crystal & space group & functional & result \\
\hline
K2Mn3Cl8 & No. 12 & r2SCAN+U+rVV10 & conduction-band effective mass along c 2.0 mₑ; electron effective mass along b 31 mₑ; conduction-band effective mass along the bc-plane normal 43 mₑ \\
Sr4SnBi & No. 123 & r2SCAN & calculated band gap with SOC 0.00 eV \\
SrWF6 & No. 2 & r2SCAN+U shifted to the HSE06 gap & calculated E_onset − Eg 1.19 eV; direct-transition absorption onset at α = 10 × 10⁴ cm⁻¹ 6.54 eV; optical absorption coefficient for vertical transitions at a wavelength of 589 nm 0.00 per μm; ideal solar conversion efficiency of a 0.5 micron thick PV cell without phonon-assisted absorption 0.6 % \\
Pt2InS3 & No. 164 & r2SCAN & DOS(EF) (with SOC) 0.27 per eV per atom \\
Sr2GeCl6 & P21/c & r2SCAN+rVV10 shifted to the HSE06 gap & direct-transition absorption onset at α = 1 × 10⁴ cm⁻¹ 4.67 eV; calculated E_onset − Eg 0.10 eV; direct-transition absorption onset at α = 10 × 10⁴ cm⁻¹ 4.76 eV; optical absorption coefficient for vertical transitions at a wavelength of 589 nm 0.00 per μm; ideal solar conversion efficiency of a 0.5 micron thick PV cell without phonon-assisted absorption 0.0 % \\
La3SbO7 & No. 63 & r2SCAN & electron effective mass along b 0.67 mₑ; conduction-band effective mass along c 0.71 mₑ; electron effective mass along the a axis 0.74 mₑ \\
MnNi6Rh5 & No. 71 & r2SCAN & volume per atom 12.4 Å3/atom \\
K4Cu3MgF12 & Cmmm & HSE06 & magnitude of the largest Cu magnetic moment within atomic spheres 0.86 Bohr magnetons \\